1. CoPdZrSi2 in No. 22, atomic ordering with F222 symmetry: GAM (remark: doubtful: it includes the strain energy of another functional's geometry) ΔHf -0.81 eV/atom
2. Co2PtCu2 in No. 166: r²SCAN theoretical bandgap 0.00 eV